DFT results

| Compound | Case | Functional | Remark | Ground-state partial charge on Mo from Bader analysis [e] | Bader charge of Mo with the core hole (hole charge included) [e] | Spread of initial-state Mo 3d5/2 binding-energy shifts over like sites (maximum minus minimum) [eV] |
|---|---|---|---|---|---|---|
| bare Mo(110) slab | surface Mo atom (bonded to 10 Mo, and to N of the adsorbate; 0.1 Å above the adsorbate-free surface's top heavy atom; one of 4 alike) beside the adsorbed product of the step Ti(NMe2)4 → Ti(NMe2)3* + NMe2*, adsorbate coverage of 0.89 per nm² | r2SCAN on r2SCAN+rVV10 geometries | the product may have lower forms | 0.20 | -0.26 | 0.06 |